Simulation summary

HI* → H* + I* on F-precovered Ir(111) (13.6 F/nm²), A = 1.03 nm²; RPBE//rev-vdW-DF2; reverse activation barrier from the separately adsorbed products: 0.72 eV